Calculated properties

With PBEsol ΔSCF on r2SCAN+rVV10 geometries, we obtain for a surface O atom (bonded to H and Si, and to Fe of the adsorbate; level with the adsorbate-free surface's top heavy atom) beside the adsorbed product of the step O-Fe(C5H5)* + HCOOH → O-Fe(O2CH)* + CpH (earlier: FeCp2 binds at O-H and loses Cp as CpH) on hydroxylated α-cristobalite SiO₂(101) (single silanols, 4.9 OH/nm²) (coverage 0.61 per nm²) (remark: its lab check passed, but had no case like this; the product may have lower forms; less sure, as electrons probably drifted into a level that the hole pulls down) an O 1s binding energy (referenced to the vacuum level of the adsorbate-free surface, calibrated to one measured line) of 539.41 eV and an O 1s binding energy shift relative to the substrate peak of 1.47 eV.